When one NH3 molecule on free-standing monolayer h-BN with a ten-atom hole (two fused rings) whose 8 rim atoms each carry one H (the relaxed defect's two sides differ, and one is called the upper) is calculated with HSE06-D3(BJ) on r2SCAN+rVV10 geometries (remark: r2SCAN+rVV10 missed its lab check on the few such cases measured), the adsorption energy (in its physisorption well on the upper side, negative if bound) is -0.290 eV.
When a Mg substitutional on In in bixbyite In2O3 (space group Ia-3, cubic) (C2-symmetric In site, charge -1, no free-carrier scattering, 1e20 defects/cm³) is calculated with r2SCAN + T-matrix and Boltzmann transport (remark: this method missed its lab check on dopants that give free carriers; the defect's scattering is probably a little low), the mean phonon-defect scattering rate from the force-constant change alone (0.5 THz) is 0.0034 ns⁻¹, the mean phonon-defect scattering rate from the force-constant change alone (1 THz) is 0.059 ns⁻¹, the mean phonon-defect scattering rate from the force-constant change alone (1.5 THz) is 0.35 ns⁻¹, the mean phonon-defect scattering rate from the force-constant change alone (2 THz) is 1.3 ns⁻¹, the mean phonon-defect scattering rate from the force-constant change alone (3 THz) is 11 ns⁻¹ and the mean phonon-defect scattering rate from the force-constant change alone (4 THz) is 39 ns⁻¹.
We ran one-shot HSE06 on r2SCAN+rVV10 orbitals and geometries on a free-standing (001) film of 6 cation layers cut from monoclinic (P21/c) HfO2 (with 1 × (O replaced by 2 Cl) on each face per 26 Å² cell) (remark: not checked against measurements) and found that its surface energy (mean of both faces, relative to the crystal and free HCl and H2O at 0 K) is 0.76 J/m2, its energy relative to the bulk monoclinic (P21/c) phase and free HCl and H2O at 0 K is 209.5 meV per cation, its energy change from the bare film (per O replaced by 2 Cl, taking up HCl and giving off H2O, negative if favorable) is -1.403 eV and its change in ionisation energy from the bare film (from the bulk band edge, mean of both faces) is 0.61 eV.
When Cl⁻ formation from gaseous BHFCl by electron-induced ion-pair dissociation, leaving BHF⁺ is calculated with PBE0-D3(BJ)//ωB97X-D3(BJ) (remark: not checked against measurements), the thermochemical threshold energy at 0 K is 9.84 eV.
When the reaction cyclo[CH(SiH3)CHCHCHCH]* → (Cp)* + SiH3* on Si-terminated PtSi(011) (axes b < a < c) is calculated with harmonic transition-state theory on rev-vdW-DF2 (remark: this method missed its lab check on barriers), the log10 of the forward rate constant in s⁻¹ (200 °C) is -2.3, the log10 of the forward rate constant in s⁻¹ (300 °C) is 0.5, the log10 of the forward rate constant in s⁻¹ (400 °C) is 2.4, the log10 of the backward rate constant in s⁻¹ (300 °C, per site at unit coverages) is -1.2 and the log10 of the reaction probability per collision from the gas (300 °C) is -0.9.
When MoOCl4 adsorbed on a full inhibitor layer of ethanol (bound by EtOH + OH* → C2H5O* + H2O; 3.4 per nm²), less one molecule per cell, on amorphous SiO2 film surface with an areal OH density of 4.1/nm² (1.45 nm² cell) is calculated with transition-state theory on rev-vdW-DF2//r2SCAN+rVV10 (remark: not checked against measurements; one patch of a glass that a learned potential made; the slab has a lower form; with estimated vibrations), the Arrhenius activation energy of molecular desorption (400 °C) is 0.87 eV, the log10 of the rate constant of molecular desorption in s⁻¹ (250 °C) is 9.8, the log10 of the rate constant of molecular desorption in s⁻¹ (400 °C) is 11.7 and the log10 of the rate constant of molecular desorption in s⁻¹ (550 °C) is 12.9.
When wurtzite GaN in which Zn replaces 8.33% of the cations and O replaces 8.33% of the anions (stress-free, one quasi-random Ga44Zn4N44O4 cell) is calculated with HSE06 on r2SCAN+rVV10 geometries (remark: this method missed its lab check), the computed band gap (counting any defect levels) is 3.03 eV.
We ran ωB97M-V//PBE0-D3(BJ) on gaseous CoCp(CO)(thf) (thf: tetrahydrofuran) (remark: a ground state's spin is unsure) and found that its ground-state spin multiplicity is 3.
When a free-standing (111) slab, 1.78 nm thick, of Ir (space group Fm-3m, cubic) (8 atomic layers, with 7.8 O atoms/nm² adsorbed in an ordered layer on the top face, 300 K, current along [1-21]) is calculated with PBEsol + non-self-consistent spin-orbit coupling on rescaled r2SCAN geometries (remark: not checked against measurements), the ballistic conductance per width is 31.2 G₀/nm, the ballistic conductance per cross-sectional area is 1.37 ×10¹⁵ S/m², the ratio to the bulk's ballistic conductance per area is 0.711, the ratio to the bulk's conductivity (at the same constant relaxation time) is 0.520 and the ratio to the clean film's ballistic conductance (along the same crystal direction) is 0.859.
We ran r2SCAN+rVV10 on the reaction Si-C + H2S → Si-SH + H-C of one molecule with one Si-C bond in hydrogenated amorphous silicon carbonitride (SiCN:H) with 39% H (modelled as Si36N22C28H54) (at one 1.92 Å bond picked for a low transition state, with the attacked Si bonded to 2 N and 2 C, and the leaving C to 1 H and 3 Si at angles of 93°, 102° and 146° to the bond, with the molecule beside it, before it reacts) (remark: the glass is a bond-switching model) and found that its distance from the attacked Si to the leaving C is 1.93 Å, its distance from the attacked Si to the molecule's S is 4.38 Å, its distance from the molecule's S to the transferred H is 1.34 Å and its distance from the leaving C to the transferred H is 3.53 Å.
When a Zn atom (bonded to 4 O; 2.44 Å from the defect) at interstitial H (charge -1; as a hydroxyl; nearest metals Ga at 2.4 Å, Zn at 2.4 Å, Ga at 2.6 Å, In at 2.8 Å and Zn at 2.9 Å) in non-crystalline In–Ga–Zn oxide with [In]:[Ga]:[Zn] = 2:2:1 is calculated with HSE06 on r2SCAN geometries (remark: such values missed their lab check; a learned potential made the glass; it may ionize in a larger cell; metals trap two of the electrons, and in HSE06 such forms are almost never as stable as charge +1), the quadrupole coupling C_Q of ⁶⁷Zn is 18.6 MHz.
When the reaction Ru(tmm)(CO)3* → Ru(tmm)(CO)2* + CO* on Ru(0001) precovered with 3.1 tmm per nm² (1.59 nm² cell, tmm: trimethylenemethane) is calculated with r2SCAN+rVV10//rev-vdW-DF2 (remark: the same calculation in rev-vdW-DF2 missed its lab check on clean surfaces' barriers; getting through the layer probably has a higher barrier; it binds differently on the clean surface; the clean surface's value is doubtful), the energy of the transition state less that on the clean surface, both relative to the gas is 3.67 eV.
When dissociative ionization of gaseous Al(OH)3 by electron impact to give Al(OH)2 + OH⁺ + 2 e⁻ is calculated with ωB97M-V//ωB97X-D3(BJ) (remark: not checked against measurements), the thermochemical threshold energy at 0 K is 18.54 eV.
When the initially bare amorphous InGaZnO4 surface at an adsorbed HF coverage of 7.7 nm⁻² (1.16 nm² cell) is calculated with r2SCAN+rVV10 (remark: a rebuilt layer, which a real surface needn't reach; one patch of a glass that a learned potential made), the mean Bader charge before the modification (surface Zn bonded to 1 F of the added atoms) is 1.30 e, the mean Bader charge after the modification (surface Zn bonded to 1 F of the added atoms) is 1.38 e, the mean length of the intact back bonds to O before the modification (surface Zn bonded to 1 F of the added atoms) is 1.961 Å and the mean length of the intact back bonds to O after the modification (surface Zn bonded to 1 F of the added atoms) is 2.011 Å.
We ran ωB97M-V//ωB97X-D3(BJ) on gaseous NbCl3 (name: niobium trichloride) (remark: the singlet is spin-contaminated, so the true gap may differ much) and found that its electronic energy of the singlet relative to the triplet is 0.17 eV.
We ran ωB97X-D3(BJ) on gaseous MnF3 (name: manganese trifluoride) and found that its Hirshfeld charge on the Mn atom is 0.76 e, its least positive Hirshfeld charge on one F atom is -0.27 e, its most positive Hirshfeld charge on one F atom is -0.23 e, its Hirshfeld spin population on the Mn atom is 3.69, its lowest Hirshfeld spin population on one F atom is 0.10 and its highest Hirshfeld spin population on one F atom is 0.11.
When N_O in amorphous In-Ga-Zn-O (In:Ga:Zn = 5:1:6) (at an O site originally bonded to Zn at 2.02 Å, Zn at 2.03 Å, In at 2.17 Å, In at 2.19 Å) is calculated with DFT-HSE06 (remark: a learned potential made the glass; not checked against measurements, and a related check on crystals missed; one site in one model), the transition level above valence band (+1/-1) is 1.75 eV.
We ran DFT-HSE06 on ZrO2:Al,Ga (P21/c monoclinic), Al on 6.25% and Ga on 6.25% of cation sites, compensating vacancies on 3.12% of O sites (stress-free, one quasi-random Zr28Al2Ga2O62 cell) (remark: not checked against measurements) and found that its mean optical permittivity is 4.35.
We ran PBE0-D3(BJ)//ωB97X-D3(BJ) on the reactant complex of the gas-phase reaction Al(CH3CH(CH3)O)(CH3)2 + Si(NH2)4 → Al(NHSi(NH2)3)(CH3CH(CH3)O)(CH3) + CH4 (singlet; second reactant: a molecular model of an amino group; surface modeled: silicon nitride) (remark: not checked against measurements) and found that its enthalpy at 298 K relative to the separated reactants is -120.6 kJ/mol.
When the reaction [C4H10O3Si]H* + MoO2Cl2 → [C4H10O3Si]MoO2Cl* + HCl at a full inhibitor layer of butyltrihydroxysilane (bound by Si(nBu)(OH)3 + NH2* → SiC4H11O3* + NH3; 3.4 per nm²) on amorphous Si3N4 film surface with NH2 and NH site densities of 4.3 and 4.3 nm⁻², respectively (1.16 nm² cell, gas at 10 Pa) is calculated with transition-state theory on HSE06-D3(BJ)//r2SCAN+rVV10 (remark: not checked against measurements; an unconfirmed saddle; its edge-sharing tetrahedra may be unusually reactive; one patch of a glass that a learned potential made; the slab has a lower form; with estimated vibrations), the Arrhenius activation energy of the reaction from the adsorbed state (400 °C) is 0.67 eV, the log10 of the rate constant of the reaction from the adsorbed state in s⁻¹ (400 °C) is 8.2 and the log10 of the reaction probability per collision (400 °C) is -5.5.
We ran RPBE on rescaled rev-vdW-DF2 geometries on the Ti5Si3(0001) slab with one N atom substituted at the Si site 5.1 Å below its Si/Ti-terminated surface (remark: the same calculation in rev-vdW-DF2 missed its lab check on pure metals) and found that its substitution energy (N taken from gaseous NH3 minus 3/2 H2, Si returned to solid Si) is 2.34 eV.
We ran r2SCAN+rVV10 on Ge-doped tetragonal ZrO2 (P42/nmc) with 6.25% of the cation sites substituted (clamped to the polar phase's (111) plane at +2% biaxial strain, in its own lowest orientation, one quasi-random Zr30Ge2O64 cell) (remark: the tetragonal cell is distorted, and is tetragonal only on average) and found that its mean Born effective charge of Ge is 3.90 e, its mean Born effective charge of Zr is 5.38 e and its mean Born effective charge of O is -2.64 e.
We ran rev-vdW-DF2 on a Si(CH3)3(N(C(CH3)(NCH3))(CH3)) surface species on the Cu (111) facet (remark: this method missed its lab check on binding energies) and found that its harmonic free energy of adsorption at 10 Pa (200 °C) is 0.54 eV, its harmonic free energy of adsorption at 10 Pa (300 °C) is 0.85 eV and its harmonic free energy of adsorption at 10 Pa (400 °C) is 1.15 eV.
When gaseous Hdmap⁺ (doublet, cation of: 1-dimethylamino-2-propanol) is calculated with ωB97X-D3(BJ), the lowest Hirshfeld spin population on one CH3 group is 0.01, the highest Hirshfeld spin population on one CH3 group is 0.11, the Hirshfeld spin population on the CH group is 0.05, the Hirshfeld spin population on the OH group is 0.01, the Hirshfeld spin population on the CH2 group is 0.06 and the Hirshfeld spin population on the N atom is 0.64.
We ran CCSD(T)//ωB97X-D3(BJ) on the gas-phase dissociative electron attachment e⁻ + Al(SiCl3)Cl2 → AlCl2⁻ + SiCl3 (remark: not checked against measurements) and found that its thermochemical threshold energy at 0 K is 0.71 eV.
We ran HSE06 (partly with r2SCAN force constants) + T-matrix and Boltzmann transport on Cl on C's site in 3C-SiC (space group F-43m) (charge +3, no free-carrier scattering, 1e20 defects/cm³) (remark: the same calculation in r2SCAN missed its lab check on dopants that give free carriers; the defect's scattering is probably a little low; may not be converged in the phonon mesh; from a small supercell, whose images affect the defect strongly) and found that its lattice thermal conductivity at 200 K is 410 W/(m K), its lattice thermal conductivity at 400 K is 202 W/(m K) and its lattice thermal conductivity at 600 K is 140 W/(m K).
When the isolated neutral Kr–Bi diatomic system (lowest electronic state found, head-on collision, by centre-of-mass energy) is calculated with scalar-relativistic LDA (remark: not checked against measurements; lacks spin-orbit coupling, which matters here), the distance of closest approach (at 1 eV) is 2.630 Å, the distance of closest approach (at 3 eV) is 2.221 Å, the distance of closest approach (at 10 eV) is 1.884 Å, the distance of closest approach (at 30 eV) is 1.582 Å and the distance of closest approach (at 100 eV) is 1.253 Å.
When a P atom (bonded to 3 N) of gaseous tris(dimethylamino)phosphine (P(NMe2)3) (isolated molecule) is calculated with r2SCAN+rVV10, the shortest bond length P-N is 1.70 Å and the longest bond length P-N is 1.74 Å.
We ran RPBE ΔSCF on r2SCAN+rVV10 geometries on a C atom (in C3H9Si; bonded to 3 H and Si, and to Ti of the surface) of reacted SiHMe3 (split into C3H9Si (on Si and Ti) and H (on Si and Ti)) on bare (001) surface of C54-TiSi2 (coverage 0.64 per nm²) (remark: not checked against measurements; the thin slab distorts; the surface is metastable, as it has a lower form; other products may be lower) and found that its core-level C 1s binding-energy shift (relative to C bonded to 3 H and Si in gaseous SiHMe3, after adding the adsorbate-free surface's work function) is -1.66 eV.
When the gas-phase dissociative electron attachment e⁻ + GaMe2(CH2tBu) → GaMe2 + CH2tBu⁻ is calculated with r2SCAN-D4//ωB97X-D3(BJ) (remark: not checked against measurements), the thermochemical threshold energy at 0 K is 2.90 eV.
When a Ga atom (neighbours O at 1.88, 1.89, 1.89 and 1.90 Å; nearest metal Ga at 2.96 Å; 2.02 Å from the defect) at an O vacancy holding one H (charge 0; as H on metal; the missing O was bonded to 3 Ga; nearest metals Ga at 1.7 Å, Ga at 1.8 Å, Ga at 2.0 Å, Ga at 3.2 Å and Ga at 3.5 Å) in amorphous gallium-zinc oxide (5:1 Ga:Zn) is calculated with LAK on r2SCAN geometries (remark: a learned potential made the glass; this form is never the stable one in HSE06), the net s spin on the atom (in its PAW sphere) is 0.025 electrons, the net p spin on the atom (in its PAW sphere) is 0.020 electrons and the net d spin on the atom (in its PAW sphere) is 0.010 electrons.
We ran r2SCAN+rVV10 on 3-hexyne adsorbed on amorphous WO3 with 4.1 × 10¹⁴ OH/cm² (model of W native oxide) (1.46 nm² cell) (remark: one patch of a glass that a learned potential made) and found that its change in the cell's dipole moment on adsorption (positive if its positive end points outward) is 0.38 e Å, its zero-point correction to the adsorption energy is 0.04 eV and its harmonic entropy of adsorption (250 °C, 1 bar) is -167 J/(mol K).